First-principles data

We ran RPBE on Ti diffusion along the coincidence interface of Ru(0001) with Si-terminated 3C-SiC(111) (matched at 4:3 surface cells, rotated by 30°, SiC strained by 1.4% and 1.4%) (remark: the same calculation in r2SCAN missed its lab check; an idealized interface) and found that its energy barrier for migration along [2$\bar{1}$$\bar{1}$0] of the pair formed by Ti on a Ru site and a Ru vacancy is 2.38 eV, its energy barrier for migration along [01$\bar{1}$0] of the pair formed by Ti on a Ru site and a Ru vacancy is 2.38 eV, its Ti interstitial(cy) migration barrier along [2$\bar{1}$$\bar{1}$0] is 1.66 eV and its Ti interstitial(cy) migration barrier along [01$\bar{1}$0] is 1.66 eV.